Calculated properties

When P-gold(I) bromide is calculated with r²SCAN+D3(BJ), the shear modulus (VRH average) is 7.65 GPa, the Young's modulus E in the Hill approximation is 20.21 GPa, the second-order elastic constant C11 is 28.23 GPa, the second-order elastic constant C12 is 18.88 GPa and the second-order elastic constant C13 is 14.13 GPa.
We ran r²SCAN on PdCu5Sn2 (space group Pm) and found that its calculated band gap is 0.0 eV.
When cubic Cs2RbAsBr6 (space group Fm-3m, #225) (+1% biaxial strain in the (001) plane) is calculated with r²SCAN, the mass density is 3.675 g/cm³, the avg. NN distance r_NN is 3.010 Å, the shortest Br–neighbor distance in the first coordination shell is 2.641 Å, the distance from bromine to the furthest atom in its first coordination sphere is 2.658 Å and the lattice strain Δd/d_0 of the (001) planes is -0.186 %.
We ran EAM (force field) on TiCoAl (space group P3m1) (remark: doubtful: it relaxed to a cell whose proportions differ from the given one's by over 8%) and found that its second-order elastic constant C44 is 37.10 GPa, its Poisson's ratio (Hill) is 0.316, its polycrystalline P-wave velocity is 5.706 km/s, its transverse elastic wave velocity in the polycrystal is 2.961 km/s and its Debye temperature from elastic wave velocities is 398.8 K.